Compound & Space group & Theory & Electron mobility from full matrix elements [cm²/(V s)] \\
\hline
Li2Si2O5 & Ccc2 & full matrix elements in PBEsol, on HSE06's bands & 92 \\
Ga$_{2}$ZnGeN$_{4}$ & I-42m & full matrix elements in PBEsol, on HSE06's bands & 1600 \\